r2SCAN, with independent particles run on Gd4SiS3 (I4/mmm) finished: imaginary refractive index k of the film at 193 nm = 1.62, n (film, λ = 193 nm) = 2.08
r2SCAN, with independent particles run on NpRu6Al5 (Cmmm) finished: imaginary refractive index k of the film at 193 nm = 1.85, n (film, λ = 193 nm) = 1.97, thickness for OD 3 at 193 nm = 57 nm
r2SCAN, with independent particles run on LaGdO2 (#166) finished: imaginary refractive index k of the film at 193 nm = 0.64, n (film, λ = 193 nm) = 2.06, thickness for OD 3 at 193 nm = 163 nm
r2SCAN+rVV10 with the gap of HSE06, with independent particles run on CuN3 (I41/amd) finished: imaginary refractive index k of the film at 193 nm = 0.91, n (film, λ = 193 nm) = 1.63
r2SCAN, with independent particles run on BiNiSe (#216) finished: imaginary refractive index k of the film at 193 nm = 1.80, n (film, λ = 193 nm) = 1.19, thickness for OD 3 at 193 nm = 62 nm
r2SCAN, with independent particles run on Nb5Sn (Cmmm) finished: imaginary refractive index k of the film at 193 nm = 2.64, n (film, λ = 193 nm) = 1.28, thickness for OD 3 at 193 nm = 41 nm
r2SCAN with the gap of HSE06, with independent particles run on SrThN2 (#166) finished: imaginary refractive index k of the film at 193 nm = 1.33, n (film, λ = 193 nm) = 2.40
r2SCAN, with independent particles run on Na5Au10Ga16 (P63/m) finished: imaginary refractive index k of the film at 193 nm = 1.69, n (film, λ = 193 nm) = 0.96
r2SCAN, with independent particles run on Sc5MgZn6 (#71) finished: imaginary refractive index k of the film at 193 nm = 2.25, n (film, λ = 193 nm) = 1.02, thickness for OD 3 at 193 nm = 50 nm
r2SCAN, with independent particles run on TbDy2Ru (#62) finished: imaginary refractive index k of the film at 193 nm = 1.73, n (film, λ = 193 nm) = 1.05, thickness for OD 3 at 193 nm = 65 nm
r2SCAN, with independent particles run on NiRh6Ga5 (#71) finished: imaginary refractive index k of the film at 193 nm = 1.73, n (film, λ = 193 nm) = 2.47, thickness for OD 3 at 193 nm = 60 nm
r2SCAN, with independent particles run on Mo6FeNi3N2 (#4) finished: imaginary refractive index k of the film at 193 nm = 2.28, n (film, λ = 193 nm) = 1.47, thickness for OD 3 at 193 nm = 48 nm
r2SCAN, with independent particles run on Al3Bi2Te (#139) finished: imaginary refractive index k of the film at 193 nm = 2.39, n (film, λ = 193 nm) = 0.89
r2SCAN+U with the gap of HSE06, with independent particles run on K2Cu3Ge5O14 (#2) finished: imaginary refractive index k of the film at 193 nm = 0.35, n (film, λ = 193 nm) = 1.93
r2SCAN+rVV10, with independent particles run on Ni4As3Se5 (#146) finished: imaginary refractive index k of the film at 193 nm = 1.63, n (film, λ = 193 nm) = 1.54, thickness for OD 3 at 193 nm = 67 nm
r2SCAN with the gap of HSE06, with independent particles run on Bi6IrO12 (#148) finished: imaginary refractive index k of the film at 193 nm = 1.55, n (film, λ = 193 nm) = 2.34
r2SCAN, with independent particles run on La4As3S (Cmmm) finished: imaginary refractive index k of the film at 193 nm = 2.13, n (film, λ = 193 nm) = 2.09
r2SCAN with the gap of HSE06, with independent particles run on La2NiPtO6 (#14) finished: imaginary refractive index k of the film at 193 nm = 0.81, n (film, λ = 193 nm) = 2.32, thickness for OD 3 at 193 nm = 129 nm
r2SCAN+rVV10, with independent particles run on InAs2Te4 (R-3m) finished: imaginary refractive index k of the film at 193 nm = 1.46, n (film, λ = 193 nm) = 1.20
r2SCAN+rVV10, with independent particles run on Ba4Au3Ga (Pmm2) finished: imaginary refractive index k of the film at 193 nm = 1.37, n (film, λ = 193 nm) = 0.93
r2SCAN, with independent particles run on Ta5Nb5Mo2 (#123) finished: imaginary refractive index k of the film at 193 nm = 3.10, n (film, λ = 193 nm) = 1.09, thickness for OD 3 at 193 nm = 35 nm
r2SCAN, with independent particles run on NiCu3 (#65) finished: imaginary refractive index k of the film at 193 nm = 1.69, n (film, λ = 193 nm) = 1.18, thickness for OD 3 at 193 nm = 66 nm
r2SCAN with the gap of HSE06, with independent particles run on Ca3In4O9 (#35) finished: imaginary refractive index k of the film at 193 nm = 0.43, n (film, λ = 193 nm) = 1.91
r2SCAN, with independent particles run on MnPd7 (Fm-3m) finished: imaginary refractive index k of the film at 193 nm = 1.62, n (film, λ = 193 nm) = 0.91
r2SCAN, with independent particles run on Dy3NiSn3 (#12) finished: imaginary refractive index k of the film at 193 nm = 2.30, n (film, λ = 193 nm) = 1.43
r2SCAN, with independent particles run on Sc6Mg2N (#225) finished: imaginary refractive index k of the film at 193 nm = 1.81, n (film, λ = 193 nm) = 1.22, thickness for OD 3 at 193 nm = 61 nm
r2SCAN, with independent particles run on Fe5Ir (Cmmm) finished: imaginary refractive index k of the film at 193 nm = 1.97, n (film, λ = 193 nm) = 1.14
r2SCAN+rVV10, with independent particles run on Sc3Zn2Al (#65) finished: imaginary refractive index k of the film at 193 nm = 2.76, n (film, λ = 193 nm) = 1.65, thickness for OD 3 at 193 nm = 39 nm
r2SCAN with the gap of HSE06, with independent particles run on α-magnesium bismuthide (#164) finished: imaginary refractive index k of the film at 193 nm = 2.14, n (film, λ = 193 nm) = 0.66
r2SCAN, with independent particles run on Co2Ru (#227) finished: imaginary refractive index k of the film at 193 nm = 1.89, n (film, λ = 193 nm) = 0.88, thickness for OD 3 at 193 nm = 60 nm
r2SCAN, with independent particles run on Mg5Pd2Ga5 (C2/m) finished: imaginary refractive index k of the film at 193 nm = 1.77, n (film, λ = 193 nm) = 0.67, thickness for OD 3 at 193 nm = 66 nm
r2SCAN+U with the gap of HSE06, with independent particles run on Ruddlesden–Popper Ca3Mn2O7 (#36) finished: imaginary refractive index k of the film at 193 nm = 1.20, n (film, λ = 193 nm) = 2.00